Within DFT-r2SCAN, ordered Ta0.5Nb0.5C (P-6m2) is found to have an electronic DOS in a window of about ±0.2 eV centered on the Fermi energy of 0.407 states/eV per atom and an average vF of 6.576 10⁵ m/s.